First-principles data

Crystal  Symmetry  Case  Method  Harmonic mean of the directional hole effective masses [m_e]
InSbS₃  P3m1  fixed InSbSe₃ cell  TASK  0.858